| Crystal | System | Theory | Remark | Result |
|---|---|---|---|---|
| silylated a-SiO2 (OSiMe3: 2.1 nm⁻², OH: 2.1 nm⁻²) | etch step (*O)3Si(OH) + HF(g) + NH3(g) → (*O)3SiF + H2O(g) + NH3(g) (HF replacing OH, with NH3 as the proton's relay), Si site, reactant r(Si-O) = 1.60, 1.61, 1.62, 1.65 Å, rupture of the 1.62 Å bond, A_cell = 1.45 nm² | r2SCAN+rVV10 | not checked against measurements; one patch of a glass that a learned potential made; one site of one small amorphous model | reaction energy from separated reactants to separated products -0.15 eV; energy of reaction from infinitely separated reactants to surface-bound products prior to desorption -1.39 eV; energy to remove the two co-adsorbed product molecules to the gas phase 1.24 eV |
| monoclinic HfO2 | complex formed by an interstitial H atom and a substitutional Sr impurity at the Hf site (H_{i}–Sr_{Hf}), charge 0, spin 1/2, about C1 symmetry, nucleus: Hf with 7 O at 1.97 to 2.32 Å, 2.1 Å from the atom with the most spin | PBEsol on HSE06 geometries | this charge is never the stable one | local spin population from Voronoi analysis -0.009 electrons |